transition-state theory with Eckart tunneling on ωB97M-V//ωB97X-D3(BJ) run on the gas-phase silylation TaH3Cp2 + SiH4 → TaH3(SiH3)Cp + CpH (remark: not checked against measurements) finished: log₁₀ of the second-order rate constant (cm³ molecule⁻¹ s⁻¹) in the infinite-pressure limit at 100 °C = -43.4, log₁₀ of the second-order rate constant (cm³ molecule⁻¹ s⁻¹) in the infinite-pressure limit at 200 °C = -36.9, log₁₀ of the second-order rate constant (cm³ molecule⁻¹ s⁻¹) in the infinite-pressure limit at 300 °C = -32.8, log₁₀ of the second-order rate constant (cm³ molecule⁻¹ s⁻¹) in the infinite-pressure limit at 400 °C = -29.9
transition-state theory with Eckart tunneling on ωB97M-V//ωB97X-D3(BJ) run on the gas-phase abstraction B(CH3)3 + OH → B(CH2)(CH3)2 + H2O finished: log₁₀ of the second-order rate constant (cm³ molecule⁻¹ s⁻¹) in the infinite-pressure limit at 100 °C = -12.6, log₁₀ of the second-order rate constant (cm³ molecule⁻¹ s⁻¹) in the infinite-pressure limit at 200 °C = -12.4, log₁₀ of the second-order rate constant (cm³ molecule⁻¹ s⁻¹) in the infinite-pressure limit at 300 °C = -12.3, log₁₀ of the second-order rate constant (cm³ molecule⁻¹ s⁻¹) in the infinite-pressure limit at 400 °C = -12.2
transition-state theory with Eckart tunneling on PW6B95-D3(BJ)//ωB97X-D3(BJ) run on the gas-phase oxidative addition Rh(acac) + H2S → RhH(acac)(SH), acac: acetylacetonate (remark: the same calculation in ωB97M-V missed its lab check on rates; in ωB97M-V at 300 °C it's limited by collisions, so only an upper bound; a ground state's spin is unsure; needs a change of spin, so may be far slower; overstated, as the saddle lies below the reactants; may be far slower at low pressure) finished: log10 k (k in cm³ molecule⁻¹ s⁻¹, 100 °C, singlet path, high-pressure limit) = -9.4, log10 k (k in cm³ molecule⁻¹ s⁻¹, 200 °C, singlet path, high-pressure limit) = -9.3, log10 k (k in cm³ molecule⁻¹ s⁻¹, 300 °C, singlet path, high-pressure limit) = -9.3, log10 k (k in cm³ molecule⁻¹ s⁻¹, 400 °C, singlet path, high-pressure limit) = -9.3
transition-state theory with Eckart tunneling on ωB97M-V//ωB97X-D3(BJ) run on abstraction reaction Cl + Co(acac)2 → HCl + Co(CH3C(O)CHC(CH2)O)(acac) (gas phase), acac: acetylacetonate (remark: not checked against measurements) finished: log₁₀ of the second-order rate constant (cm³ molecule⁻¹ s⁻¹) in the infinite-pressure limit at 100 °C = -10.7, log₁₀ of the second-order rate constant (cm³ molecule⁻¹ s⁻¹) in the infinite-pressure limit at 200 °C = -10.9, log₁₀ of the second-order rate constant (cm³ molecule⁻¹ s⁻¹) in the infinite-pressure limit at 300 °C = -11.0, log₁₀ of the second-order rate constant (cm³ molecule⁻¹ s⁻¹) in the infinite-pressure limit at 400 °C = -11.0
transition-state theory with Eckart tunneling on PBE0-D3(BJ)//ωB97X-D3(BJ) run on gas-phase formation of Ti(OH)2F2 and HF from Ti(OH)F3 and H2O by protonolysis (remark: the same calculation in ωB97M-V missed its lab check on rates) finished: log₁₀ of the second-order rate constant (cm³ molecule⁻¹ s⁻¹) in the infinite-pressure limit at 100 °C = -19.0, log₁₀ of the second-order rate constant (cm³ molecule⁻¹ s⁻¹) in the infinite-pressure limit at 200 °C = -17.9, log₁₀ of the second-order rate constant (cm³ molecule⁻¹ s⁻¹) in the infinite-pressure limit at 300 °C = -17.2, log₁₀ of the second-order rate constant (cm³ molecule⁻¹ s⁻¹) in the infinite-pressure limit at 400 °C = -16.7
transition-state theory with Eckart tunneling on PBE0-D3(BJ)//ωB97X-D3(BJ) run on oxidative addition reaction Mo(CH2CHCHCH2)2 + CH4 → MoH(CH2CHCHCH2)2(CH3) in the gas phase (remark: the same calculation in ωB97M-V missed its lab check on rates; one step's saddle wasn't found in DFT; needs a change of spin, so may be far slower; another path, which needs no crossing of spins, may set the rate; may be far slower at low pressure) finished: log10 k (k in cm³ molecule⁻¹ s⁻¹, 100 °C, singlet path, high-pressure limit) = -16.8, log10 k (k in cm³ molecule⁻¹ s⁻¹, 200 °C, singlet path, high-pressure limit) = -16.2, log10 k (k in cm³ molecule⁻¹ s⁻¹, 300 °C, singlet path, high-pressure limit) = -15.8, log10 k (k in cm³ molecule⁻¹ s⁻¹, 400 °C, singlet path, high-pressure limit) = -15.5
transition-state theory with Eckart tunneling on r2SCAN-D4//ωB97X-D3(BJ) run on the gas-phase abstraction SiCl4 + GeH3 → SiCl3 + GeH3Cl finished: log₁₀ of the second-order rate constant (cm³ molecule⁻¹ s⁻¹) in the infinite-pressure limit at 100 °C = -21.0, log₁₀ of the second-order rate constant (cm³ molecule⁻¹ s⁻¹) in the infinite-pressure limit at 200 °C = -19.1, log₁₀ of the second-order rate constant (cm³ molecule⁻¹ s⁻¹) in the infinite-pressure limit at 300 °C = -17.9, log₁₀ of the second-order rate constant (cm³ molecule⁻¹ s⁻¹) in the infinite-pressure limit at 400 °C = -17.1
transition-state theory with Eckart tunneling on r2SCAN-D4//ωB97X-D3(BJ) run on gas-phase protolysis Ir(acac)3 + HI → Ir(acac)2I + Hacac, Hacac: acetylacetone (enol), acac: acetylacetonate (remark: the same calculation in ωB97M-V missed its lab check on rates) finished: log₁₀ of the second-order rate constant (cm³ molecule⁻¹ s⁻¹) in the infinite-pressure limit at 100 °C = -26.3, log₁₀ of the second-order rate constant (cm³ molecule⁻¹ s⁻¹) in the infinite-pressure limit at 200 °C = -23.5, log₁₀ of the second-order rate constant (cm³ molecule⁻¹ s⁻¹) in the infinite-pressure limit at 300 °C = -21.7, log₁₀ of the second-order rate constant (cm³ molecule⁻¹ s⁻¹) in the infinite-pressure limit at 400 °C = -20.4